| crystal | case | method | remark | desorption energy of the gas-phase product [eV] |
|---|---|---|---|---|
| SiO$_2$(101) surface in the α-cristobalite phase with a silanol number of 4.9 OH/nm² (single silanols) | etch step (*O)3SiF + HF(g) + H2O(g) → (*O)2SiF2 + *OH + H2O(g) (HF breaking the Si-O back bond, with H2O as the proton's relay; biaxially strained by -2%), A$_{cell}$ = 1.57 nm² | HSE06-D3(BJ)//r²SCAN+rVV10 with a ωB97M-V cluster correction | not checked against measurements; a better way to the gas may need less | 0.68 |